Computed values

| crystal | space group | case | method | remark | result |
|---|---|---|---|---|---|
| Y<sub>2</sub>C<sub>3</sub> (diyttrium tricarbide) | I-43d, no. 220 | isolated Se impurity | r2SCAN | it replaces C | heat of solution at saturation 4.08 eV; change of volume 11.9 Å³ per solute atom; strongest binding with a neighbouring vacancy 4.08 eV |
| Ta<sub>9</sub>VO<sub>25</sub> | I-4, no. 82 | vanadium antisite on the Ta site, 8g (0.12, 0.68, 1.0) | HSE06 | - | transition level above valence band (0/-1) 2.11 eV; transition level below conduction band (0/-1) 1.94 eV; transition level above valence band (-1/-2) 3.03 eV; transition level below conduction band (-1/-2) 1.02 eV |